Co₃Ru in No. 221 was studied in AM05 (remark: doubtful: it includes the strain energy of another functional's geometry), where its energy of mixing from Co and Ru in the Fm-3m structure equals 85.27 meV/atom.

Within AM05, CoRu₃ in No. 221 (remark: doubtful: it includes the strain energy of another functional's geometry) is found to have an energy of mixing from Co and Ru in the Fm-3m structure of 40.63 meV/atom.